Simulation summary

Cu₂ZnGa₂S₅ (Cm); r2SCAN; lattice constant a: 19.49 Å; b lattice parameter: 3.746 Å; lattice parameter c: 5.354 Å; volumetric mass density: 4.348 g/cm³; mean nearest-neighbor separation: 2.275 Å; conventional-cell β: 105.9 deg